We ran r2SCAN+SOC on the (100) surface of LaRuIrP2 [P4/nmm] (4.2 Å film) and found that its work function φ is 3.64 eV.
We ran r2SCAN+D3(BJ) on the point defect V_Sn^0 in a sheet of LiSnBr3 (20 atoms per supercell) (remark: doubtful) and found that its E_vac − E_CBM is 5.12 eV.
When a (110)-oriented V5RhPt4 surface [P4/mmm] (5.7-Å-thick slab) is calculated with r2SCAN meta-GGA, the work function φ is 4.75 eV.
When RuPdAs [F-43m] is calculated with PET-OMAD-S (machine-learned potential), the longitudinal acoustic velocity (polycrystalline average) is 5.224 km/s, the transverse elastic wave velocity in the polycrystal is 2.502 km/s and the Debye temperature from elastic constants is 335.3 K.
We ran HSE06 hybrid DFT on the point defect In_Ge in ZnGeSn2O6 [R3] (1 out of 4) and found that its calculated maximum gap around the Fermi energy is 1.510 eV and its calculated highest occupied to lowest unoccupied eigenvalue gap is 0.000 eV.
When a (10-10)-oriented LaAg2Zn surface [R-3m] (7.9-Å-thick slab) is calculated with r2SCAN meta-GGA, the calculated bandgap energy is 0.00 eV.
We ran GFN1-xTB (tight binding) on Nb2WSeS5 [Cm] (remark: doubtful: it includes the strain energy of another functional's geometry) and found that its energy relative to the composition-weighted average of Nb2WSe6 and Nb2WS6 in their C2/m forms is -8.632 meV/atom.
We ran HSE12s on a (010)-oriented Sr2Ag2In surface [C2/c] (9.1-Å-thick slab) (remark: doubtful: it includes the strain energy of another functional's geometry) and found that its surface energy is 0.67 J/m2.
When a (001)-oriented TlI3 surface [Pnma] (19.1-Å-thick slab) is calculated with HSE06 hybrid DFT, the average nearest-neighbor distance ⟨d_NN⟩ is 3.055 angstrom, the vertical distance between the film's topmost and bottommost nuclei is 19.66 angstrom and the separation of the closest pair of atoms is 2.788 angstrom.
When the point defect F_O (1-fold site) in RbInMo2O8 [P-3m1] (1 out of 24) is calculated with r2SCAN meta-GGA (remark: doubtful: differences from other cells or methods may come from unequal k-meshes, smearings or other settings), the largest local magnetic moment (spin contribution) is 0.436 μB.
When a (11-20)-oriented MgCd3Se3Te surface [P3m1] (4.4-Å-thick slab) is calculated with HISS, the calculated minimum direct band gap is 3.500 eV.
When Mn substituting for Cu in CaNi3CuB [P6/mmm] (1 in 6) is calculated with HSE06 hybrid DFT, the density of electronic states g(E) within roughly 0.4 eV on either side of the Fermi level is 0.253 states/eV per atom, the spin polarization near E_F is -0.96 %, the total spin moment per cell is 4.616 μB and the largest local magnetic moment (spin contribution) is 4.278 μB.
When Ti3TaRu2 [P4/mmm] is calculated with HSE06 hybrid DFT, the calculated bandgap energy is 0.00 eV.
When LuCuAl [P-62m] is calculated with BEEF-vdW (remark: doubtful), the density of electronic states g(E) within roughly 0.2 eV on either side of the Fermi level is 0.455 states/eV per atom.
We ran DFT (PBEsol) on a (100)-oriented Cs2SnCl3Br surface [I4mm] (13.7-Å-thick slab) and found that its calculated minimum direct band gap is 1.815 eV.
When the point defect V_Ga^0 in CrGa4 [Im-3m] (25 atoms per supercell) is calculated with DFT (PBEsol), the density of electronic states g(E) within roughly 0.4 eV on either side of the Fermi level is 0.480 states/eV per atom.
We ran BEEF-vdW on a neutral S vacancy (site 6 of 7) in Nb2Mo2S7Se [Pm] (24-atom cell) and found that its density of electronic states g(E) within roughly 0.4 eV on either side of the Fermi level is 0.495 states/eV per atom.
We ran rev-vdW-DF2 on a sheet of HfZr2S6 [P-31m] (1 layer) and found that its ΔH_f is -1.64 eV/atom.
When a (001)-oriented Ba3Ag4Sn2 surface [C2/m] (9.3-Å-thick slab) is calculated with DFT-LDA, the work function φ is 3.72 eV.
We ran LDA+SOC on PdNi3 [R-3m] and found that its calculated bandgap energy is 0.00 eV.
We ran rVV10 on GeS [P63mc] and found that its lattice parameter a is 3.684 angstrom, its lattice parameter c is 7.917 angstrom, its crystal density is 3.737 g/cc, its average nearest-neighbor distance ⟨d_NN⟩ is 2.514 angstrom and its average interlayer spacing is 3.958 angstrom. Experimentally, GeS (amorphous) has a density of 3.31 g/cm³.
When the point defect Lu_Sc in hexagonal delafossite ScCuO2 (12.5% Lu-doped) is calculated with DD-PBE0, the calculated maximum gap around the Fermi energy is 3.865 eV and the calculated highest occupied to lowest unoccupied eigenvalue gap is 3.865 eV. Experimentally, undoped ScCuO2 (phase not stated) has an optical gap of 3.3 eV.
We ran HSE06 hybrid DFT on a (110)-oriented MgMnRhPt surface [F-43m] (4.3-Å-thick slab) (remark: doubtful) and found that its work function φ is 4.15 eV.
When a (100)-oriented SrAg2Zn2 surface [P4/nmm] (8.9-Å-thick slab) is calculated with HISS (remark: doubtful), the density of electronic states g(E) within roughly 0.2 eV on either side of the Fermi level is 0.401 states/eV per atom.
When a (110)-oriented Cs2RbGaF6 surface [Fm-3m] (9.7-Å-thick slab) is calculated with rev-vdW-DF2, the E_vac − E_CBM is 2.28 eV.
When the point defect V_K^0 in KZnSb [P-6m2] (24 atoms per supercell) is calculated with r2SCAN+rVV10, the calculated maximum gap around the Fermi energy is 0.961 eV and the calculated highest occupied to lowest unoccupied eigenvalue gap is 0.000 eV.
We ran r2SCAN+SOC on vanadium incorporated on the Ti sublattice in TiMo2Si2C5 [R3m] (1 out of 4) and found that its density of electronic states g(E) within roughly 0.4 eV on either side of the Fermi level is 0.360 states/eV per atom.
We ran HSE06 hybrid DFT on the (100) surface of AuCu2Zn [I4/mmm] (7.5 Å film) and found that its calculated bandgap energy is 0.00 eV.
We ran WC on a (010)-oriented Pb3SSe2 surface [P21/m] (6.4-Å-thick slab) and found that its VBM depth below vacuum is 4.57 eV.
When a (10-10)-oriented CaCu2Si surface [R-3m] (7.1-Å-thick slab) is calculated with HSE06 hybrid DFT, the work function φ is 3.80 eV.
We ran HSE06 hybrid DFT on the point defect As_P^0 (site 3 of 3) in Al7P3As4 [P1] (28-atom host supercell, chemical potentials taken from the elemental phases) (remark: doubtful: it includes the strain energy of another functional's geometry) and found that its E_f is 0.18 eV.
When SnPtO4 [Cmmm] is calculated with BEEF-vdW, the volume per atom is 12.1 Å3/atom.